Q: What does PBEsol give for the (11-20) surface of NiAs-type NiBi (P63/mmc) (6.2 Å film)?
A: The specific surface energy is 1.0 J/m2.

Task: estimate the PBE+D3(BJ) result for neutral Ga$_\text{i}$ in beta-gallium(II) sulfide (32-atom cell, Ga-rich) (remark: doubtful).
Answer: formation energy 1.6 eV